Calculated properties

formula, space group, case, functional, density of states within about 0.2 eV of the Fermi energy [states/eV per atom], electron spin polarization in an energy window around E_F [%], maximum local spin moment [μB]
KLaCrO4, I4mm, in the KLaMoO4 lattice, PBE, 0.745, 100, 1.951
Mg3CuCl8, -, "2D form, -0.8% equibiaxial in-plane strain", PBEsol, 0.375, -98.10, 0.496